First-principles data

| Formula | Case | Method | Remark | Result |
|---|---|---|---|---|
| amorphous In2O3 | In atom (bonded to 5 O; 3.17 Å from the defect) at interstitial H (charge -1; as a hydroxyl; nearest metals In at 2.5 Å, In at 2.7 Å, In at 2.9 Å, In at 2.9 Å and In at 3.1 Å) | HSE06 on r2SCAN geometries | such values missed their lab check, which had only other elements; a learned potential made the glass; the structure isn't a minimum in HSE06; it may ionize in a larger cell; metals trap two of the electrons, and in HSE06 such forms are almost never as stable as charge +1 | ¹¹⁵In quadrupolar coupling constant C_Q -109 MHz |
| amorphous In-Ga-O with In:Ga = 2:1 | In atom (bonded to 6 O; to 5 O without the defect; 3.57 Å from the defect) at an O vacancy with one H 2.8 Å away (charge -1; as H on metal; the missing O was bonded to 2 In and 2 Ga; the metals nearest to the vacant site are In at 1.8 Å, Ga at 1.9 Å, In at 2.2 Å, Ga at 2.5 Å and Ga at 3.6 Å) | LAK on r2SCAN geometries | such values missed their lab check, which had only other elements; a learned potential made the glass; metals trap two of the electrons, and in HSE06 such forms are almost never as stable as charge +1; includes a lasting rearrangement of the glass | ¹¹⁵In quadrupolar coupling constant C_Q -172 MHz |
| amorphous In-Zn-O with In:Zn = 2:1 | In atom (bonded to 5 O; 2.90 Å from the defect) at interstitial H (charge -1; as a hydroxyl; nearest metals Zn at 2.5 Å, In at 2.6 Å, In at 2.6 Å, Zn at 2.7 Å and In at 2.9 Å) | r²SCAN | such values missed their lab check, which had only other elements; a learned potential made the glass; it may ionize in a larger cell; metals trap two of the electrons, and in HSE06 such forms are almost never as stable as charge +1; includes a lasting rearrangement of the glass | ¹¹⁵In quadrupolar coupling constant C_Q 64 MHz; quadrupole asymmetry parameter η 0.87 |
| amorphous oxide with a metal composition of In:Ga:Zn = 3:1:1 | In atom (bonded to 6 O at 2.07 to 2.25 Å), non-defective cell, melt-quench realization 5 | r²SCAN | such values missed their lab check, which had only other elements; a learned potential made the glass | ¹¹⁵In quadrupolar coupling constant C_Q -195 MHz; quadrupole asymmetry parameter η 0.69 |
| amorphous In-Zn oxide (In:Zn = 5:1) | In atom (bonded to 5 O; to 6 O without the defect; 3.52 Å from the defect) at an O vacancy holding one H (charge -1; as H on metal; the missing O was bonded to 3 In; nearest metals In at 1.9 Å, In at 2.0 Å, In at 3.4 Å, In at 3.5 Å and Zn at 3.5 Å) | r²SCAN | such values missed their lab check, which had only other elements; a learned potential made the glass; it may ionize in a larger cell; metals trap two of the electrons, and in HSE06 such forms are almost never as stable as charge +1 | ¹¹⁵In quadrupolar coupling constant C_Q -269 MHz; quadrupole asymmetry parameter η 0.49 |